Compound, Space group, Theory, Bulk modulus K [GPa]
AlGaP2, R3m, PET-OMAD-S (machine-learned potential), 74